Simulation summary

Compound	Symmetry	Case	Method	Remark	Result
Pd2Si	P-62m	Fe on Pd's site, the lowest of the inequivalent sites	r²SCAN	not checked against measurements	solution energy of Fe relative to bulk Fe and bulk Pd 1.21 eV
titanium disilicide (TiSi2)	Fddd	substitutional Ca impurity at the Ti site (Ca_Ti), chemical potentials bounded by the elemental phases or spontaneous vacancy formation, competing compounds not considered	PBEsol on r2SCAN geometries	not checked against measurements	solution energy of Ca under Ti-rich conditions, relative to bulk Ca 3.57 eV; solution energy of Ca under Si-rich conditions, relative to bulk Ca 1.56 eV
molybdenum mononitride (MoN)	Pnma	substitutional Ta impurity at the Mo site (Ta_Mo), chemical potentials bounded by the elemental phases or spontaneous vacancy formation, competing compounds not considered	RPBE on r2SCAN geometries	not checked against measurements; the perfect host can distort, which makes this less sure	solution energy of Ta under Mo-rich conditions, relative to bulk Ta -1.07 eV; solution energy of Ta under N-rich conditions, relative to bulk Ta -1.51 eV
amorphous SiO2 of low density	-	one NO molecule, at one cell's lowest site, centred 3.11 Å from the nearest atom of the undisturbed glass, closest contact N to O 2.94 Å	r2SCAN+rVV10	not checked against measurements; the glass is a bond-switching model; the search can miss sites where the gas takes an electron or reacts	solution energy (relative to the free gas, negative if bound) -0.31 eV; zero-point energy (ZPE) contribution to the energy of solution 0.02 eV
tungsten mononitride (WN)	Pm-3m	B bound to the W vacancy, B coordinated by 3 N, vacancy formation energy included, referenced to α-rhombohedral B and elemental W	PBEsol on rescaled r2SCAN geometries	not checked against measurements	heat of solution without zero-point correction 3.35 eV
non-crystalline Hf2Si2O5N2	-	one N2 molecule, lowest-energy solute site in one amorphous cell, centred 2.42 Å from the nearest atom of the solute-free host, minimum solute–host separation r(N–O) = 2.57 Å	r2SCAN on r2SCAN+rVV10 geometries	not checked against measurements; a learned potential made the glass	solution energy (relative to the free gas, negative if bound) 0.60 eV
tantalum (Ta)	Im-3m	B interstitial (B_i), ground-state site, B–Ta coordination number 6, boron uptake from B2H6 with H2 evolution	PBEsol on rescaled r2SCAN geometries	the same calculation in r2SCAN missed its lab check on heats of solution	heat of solution without zero-point correction 0.27 eV; E_sol incl. r2SCAN ZPE -0.04 eV
added Ag atom in a-Zn2SiO4	-	in charge state -1, EF = (E_VBM + E_CBM)/2, averaged over the most favourable site per cell	PBEsol on r2SCAN geometries	not checked against measurements; a learned potential made the glass	solution energy with respect to elemental bulk Ag 2.62 eV; solution energy (atomic Ag reference) -0.47 eV
added La atom in a-Ru72B28	-	optimized from starting points in the largest free-volume pockets, avg. over sites	PBEsol on r2SCAN geometries	not checked against measurements; a learned potential made the glass	solution energy with respect to elemental bulk La 0.73 eV
added Ir atom in a-TiSi2O6	-	in charge state +3, EF = (E_VBM + E_CBM)/2, averaged over the most favourable site per cell	r²SCAN	not checked against measurements; a learned potential made the glass; the glass settled further in some cells	solution energy with respect to elemental bulk Ir 4.61 eV; solution energy (atomic Ir reference) -2.49 eV
added Y atom in a-Mo2C	-	optimized from starting points in the largest free-volume pockets, avg. over sites	r²SCAN	not checked against measurements; a learned potential made the glass	solution energy with respect to elemental bulk Y 0.83 eV
AlCTa2	P63/mmc	substitutional Pd impurity at the Ta site (Pd_Ta)	r²SCAN	not checked against measurements	solution energy of Pd relative to bulk Pd and bulk Ta 1.85 eV
N5Ta4	I4/m	substitutional Mn impurity at the Ta site (Mn_Ta), chemical potentials bounded by the elemental phases or spontaneous vacancy formation, competing compounds not considered	r²SCAN	not checked against measurements	solution energy of Mn under Ta-rich conditions, relative to bulk Mn 1.51 eV; solution energy of Mn under N-rich conditions, relative to bulk Mn -0.45 eV
Ti2AlN	P63/mmc	Au on N's site	PBEsol on r2SCAN geometries	not checked against measurements	Au impurity formation energy, referenced to bulk Au and N2 9.19 eV
a-SiO2 with one OH per six Si and one extra Ga atom	-	in charge state +3, EF = (E_VBM + E_CBM)/2, averaged over the most favourable site per cell	HSE06 on r2SCAN geometries	not checked against measurements; the glass is a bond-switching model	solution energy (atomic Ga reference) 2.26 eV
dititanium nitride (Ti2N)	P42/mnm	substitutional Rh impurity at the N site (Rh_N), chemical potentials bounded by the elemental phases or spontaneous vacancy formation, competing compounds not considered	PBEsol on r2SCAN geometries	not checked against measurements	solution energy of Rh under Ti-rich conditions, relative to bulk Rh 2.72 eV; solution energy of Rh under N-rich conditions, relative to bulk Rh 7.14 eV
non-crystalline Al2SiO5	-	one Ne atom, lowest-energy solute site in one amorphous cell, centred 2.62 Å from the nearest atom of the solute-free host, minimum solute–host separation r(Ne–O) = 2.66 Å	PBE0-D3(BJ) on r2SCAN+rVV10 geometries	not checked against measurements; a learned potential made the glass	solution energy (relative to the free gas, negative if bound) 0.01 eV
added La atom in a-In2O3	-	in charge state +3, EF = (E_VBM + E_CBM)/2, averaged over the most favourable site per cell	DD-PBE0 on r2SCAN geometries	not checked against measurements; a learned potential made the glass	solution energy (atomic La reference) -12.94 eV
RuSi	Pm-3m	Ga on Ru's site	PBEsol on r2SCAN geometries	not checked against measurements; may not be converged with the cell's size	solution energy of Ga relative to bulk Ga and bulk Ru 3.84 eV
Os	P63/mmc	Na on Os's site	optB86b-vdW on r2SCAN geometries	not checked against measurements	Na defect formation energy (reference: elemental bulk Na) 3.57 eV
nickel disilicide (NiSi2)	Fm-3m	Mn interstitial (Mn_i)	r²SCAN	not checked against measurements	Mn defect formation energy (reference: elemental bulk Mn) 0.42 eV
an extra Co atom in hydrogenated amorphous carbon (a-C:H) with 36% H	-	charge +1, Fermi level at mid-gap, mean over cells' lowest sites	PBEsol on r2SCAN geometries	not checked against measurements; the glass is a bond-switching model	solution energy with respect to elemental bulk Co 2.62 eV; solution energy (atomic Co reference) -3.21 eV
added Sb atom in a-Ta75Si25	-	optimized from starting points in the largest free-volume pockets, avg. over sites	PBEsol on r2SCAN geometries	not checked against measurements; a learned potential made the glass	solution energy with respect to elemental bulk Sb 1.79 eV
tantalum disilicide (TaSi2)	P6222	C interstitial (C_i), most favorable C site, 2 Si + 1 Ta coordination, μ_C = μ(diamond)	PBEsol on rescaled r2SCAN geometries	not checked against measurements	heat of solution without zero-point correction 3.46 eV